| formula | case | method | remark | initial-state Zn 1s binding energy relative to the average for zinc in the defect-free film [eV] | initial-state zinc 1s core-electron binding energy minus that of the same atom without the defect [eV] |
|---|---|---|---|---|---|
| amorphous InGaZnO4 (a-InGaZnO4) | Zn atom (bonded to 4 O; 3.92 Å from the defect) at an O vacancy (charge +2; the missing O was bonded to 1 In and 3 Zn; nearest metals Zn at 2.0 Å, Zn at 2.1 Å, In at 2.3 Å, Zn at 2.6 Å and In at 3.2 Å) | r2SCAN | not checked against measurements; a learned potential made the glass; without the cell's charged background, about 0.2 eV higher per unit of positive charge; with the core hole its sign may differ | 0.47 | 0.43 |